Computed values

We ran PET-OMat-S (machine-learned potential) on Cd2HgSeTe2 (I-4m2) and found that its K_0 is 37 GPa.

We ran PET-MAD-S 1.6 (machine-learned potential) on GaAl5As6 (P31m) and found that its K_0 is 68 GPa.

We ran PBEsol on indium trifluoride (Pm-3m) (in the unit cell of ScF3) and found that its K_0 is 139 GPa.

When platinum is calculated with PBEsol, the K_0 is 289 GPa. In the lab, Pt (Fm-3m) shows a bulk modulus of 276 GPa (fcc, 298 K, annealed).

We ran MACE-MPA-0 (machine-learned potential) on Sr5Sb3O12 (P-1) and found that its K_0 is 108 GPa.

When SiGe (P-6m2) is calculated with Tersoff (force field), the K_0 is 86 GPa.

When Hg2SSe (P3m1) is calculated with PET-OMAD-S+D3(BJ) (machine-learned potential), the K_0 is 59 GPa.

When Ga2PAs (P-4m2) (in the unit cell of Al2PAs) is calculated with GFN1-xTB (tight binding), the K_0 is 92 GPa.

We ran SevenNet-l3i5 (machine-learned potential) on Ba5OSe4 (I4/mmm) and found that its K_0 is 36 GPa.

When Co3MgO4 (Pm) is calculated with PET-OMat-S (machine-learned potential), the K_0 is 129 GPa.

When InY3N4 (I4/mmm) is calculated with PBEsol, the K_0 is 168 GPa.

When spinel ZnIn2O4 (Fd-3m) is calculated with PBEsol, the K_0 is 150 GPa.